Calculated properties

Task: estimate the DFT-HSE06 result for olivine-type LiScSiO4.
Answer: calculated E_g^dir 6.66 eV, ρ_calc 3.20 g/cm3 and energy relative to competing phases -12 meV per atom

Q: What does DFT-r2SCAN give for the (101) surface of tetragonal PbO (I41/a, No. 88)?
A: The r2SCAN-calculated adsorption energy E_ads for H2O is -0.70 eV.

Q: What does DFT-r2SCAN give for cubic Zr7WN8 (Fm-3m, No. 225)?
A: The shear modulus μ is 157 GPa and the elastic modulus (E) is 395 GPa.

Q: What does DFT-r2SCAN give for trigonal Sc2Ga4O9 (P-3c1, No. 165)?
A: The ΔH_f is -2.63 eV/atom.

Task: estimate the DFT-HSE06 result for LaNb7O12 (P21/c).
Answer: calculated VBM–CBM gap 1.21 eV

Task: estimate the r2SCAN+rVV10 result for the (110) surface of cubic CaB6 (Pm-3m, No. 221).
Answer: surface energy γ 2.50 J m-2

Q: What does DFT (LDA) give for monoclinic Dy2O3 (C2/m)?
A: The bulk modulus is 171 GPa.
Experiment gives Dy2O3 (Ia-3) a bulk modulus of 150 GPa (293 K).

Q: What does DFT-HSE06 give for orthorhombic Cs2NdScTe4 (Pmma, No. 51) (remark: 4f levels left out)?
A: The calculated VBM–CBM gap is 1.75 eV.